Q: What does HSE06+D3(BJ) give for SiGe3S8 (P1)?
A: The Γ-point frequency of the computational cell's topmost phonon branch is 571.4 cm-1 and the alloy formation enthalpy from the P21/c parent compounds SiS<sub>2</sub> and GeS<sub>2</sub> is 0.697 meV atom⁻¹.

Q: What does MACE-MPA-0 (machine-learned potential) give for the Hf-Sn-Bi compound Hf<sub>2</sub>SnBi<sub>3</sub> (P-4m2, No. 115)?
A: The Γ-point frequency of the computational cell's topmost phonon branch is 162.1 cm-1.